With r2SCAN+D3(BJ), we obtain for Hf2Sn2S7Se [P3m1] a lattice constant a of 3.664 Å, a lattice constant c of 23.84 Å, a density of 5.379 g/cm³ and a mean distance to the nearest neighbour of 2.568 Å.
With r²SCAN, we obtain for Zn3CuS4 [P-43m] (+1% uniaxial deformation along [111]) a lattice constant a of 5.343 Å, a density of 4.224 g/cm³, a mean distance to the nearest neighbour of 2.296 Å, a shortest distance from S to its first shell of neighbours of 2.278 Å, a longest distance from S to its first shell of neighbours of 2.329 Å and a mean transverse strain of -0.295 %.
With r²SCAN, we obtain for W2P3 [C2/m] a lattice constant a of 12.71 Å, a lattice constant b of 3.219 Å, a lattice constant c of 9.254 Å, a density of 9.834 g/cm³, a mean distance to the nearest neighbour of 2.385 Å and a β of the conventional cell of 124.8 °.
Calculations on MgSc2Ge2 [P4/mbm] with r²SCAN yield a lattice constant a of 6.966 Å, a lattice constant c of 3.978 Å, a density of 4.463 g/cm³, a mean distance to the nearest neighbour of 2.653 Å, a shortest distance from Mg to its first shell of neighbours of 2.752 Å and a longest distance from Mg to its first shell of neighbours of 2.752 Å.
Calculations on Ti3ZrS3Se5 [Cm] with r2SCAN+D3(BJ) yield a lattice constant a of 24.55 Å, a lattice constant b of 3.560 Å, a lattice constant c of 6.160 Å, a density of 4.624 g/cm³, a mean distance to the nearest neighbour of 2.491 Å and a β of the conventional cell of 104.4 °.
With r²SCAN, we obtain for Hf3GaC2 [P63/mmc] a lattice constant a of 3.287 Å, a lattice constant c of 19.16 Å, a density of 11.66 g/cm³ and a mean distance to the nearest neighbour of 2.367 Å.
With r²SCAN, we obtain for CaCuO2 [Cmmm] ((010) in-plane biaxial strain of +1.5%) a lattice constant a of 5.473 Å, a lattice constant b of 10.96 Å, a lattice constant c of 3.196 Å, a density of 4.700 g/cm³, a mean distance to the nearest neighbour of 2.070 Å and a shortest distance from O to its first shell of neighbours of 1.938 Å.
Calculations on Hf2Pt3Ni3 [Pmmm] with r²SCAN yield a lattice constant a of 3.852 Å, a lattice constant b of 3.899 Å, a lattice constant c of 7.681 Å, a density of 16.09 g/cm³ and a mean distance to the nearest neighbour of 2.704 Å.
Calculations on HfZr2Co9 [R-3m] (+1% biaxial strain in the (0001) plane) with r²SCAN yield a lattice constant a of 4.772 Å, a lattice constant c of 23.33 Å, a density of 9.649 g/cm³, a mean distance to the nearest neighbour of 2.449 Å, a shortest distance from Hf to its first shell of neighbours of 2.755 Å and a longest distance from Hf to its first shell of neighbours of 3.222 Å.
Calculations on Nb2MoRu4Ag [P4/mmm] ((001) in-plane biaxial strain of -3%) with r²SCAN yield a lattice constant a of 4.241 Å, a density of 10.81 g/cm³, a mean distance to the nearest neighbour of 2.688 Å, a shortest distance from Mo to its first shell of neighbours of 2.660 Å, a longest distance from Mo to its first shell of neighbours of 2.660 Å and a strain normal to the (001) plane of 5.667 %.
With rev-vdW-DF2, we obtain for CuSnZn2O4 [Imm2] (under 2 GPa) a lattice constant a of 5.530 Å, a lattice constant b of 5.531 Å, a lattice constant c of 7.548 Å, a density of 5.423 g/cm³, a mean distance to the nearest neighbour of 2.007 Å and a shortest distance from O to its first shell of neighbours of 1.963 Å.
With PBEsol, we obtain for Ti2Mo5Co [Pmmm] (+2% uniaxial strain along [100]) a lattice constant a of 3.174 Å, a lattice constant b of 4.345 Å, a lattice constant c of 8.576 Å, a density of 8.906 g/cm³, a mean distance to the nearest neighbour of 2.623 Å and a shortest distance from Co to its first shell of neighbours of 2.594 Å.